Simulation summary

Formula; Case; Functional; Remark; Shortest Cl-Zn bond length between adsorbate and surface [Å]
atomic Cl adsorbed on bare wurtzite ZnO(10-10); 0.75/nm² coverage; r2SCAN+rVV10; "a self-trapped state could be lower; the gap nearly closes, so it's sensitive to the cell and method"; 2.36